Calculated properties

crystal  symmetry  functional  magnetic anisotropy constant [MJ/m³]  magnetic anisotropy energy [meV per magnetic atom]
HfW3Fe8  P3m1, trigonal  r2SCAN + SOC  -1.15  -0.14
LaSc2Ni9  R-3m, rhombohedral  r2SCAN + SOC  -0.099  -0.011